Calculated properties

Crystal, System, Method, Remark, Phononic thermal conductivity kph at 200 K [W/mK], Phononic thermal conductivity kph at 400 K [W/mK], Phononic thermal conductivity kph at 600 K [W/mK]
cubic boron nitride, "H_{N} defect, 1×10²⁰ cm⁻³ neutral defects, H displaced from the lattice site after relaxation", PBEsol (partly with r2SCAN force constants) + T-matrix and Boltzmann transport, "the same calculation in r2SCAN missed its lab check; from a small supercell, whose images affect the defect strongly; rough, as a distortion around the defect is nearly unstable", 430, 241, 212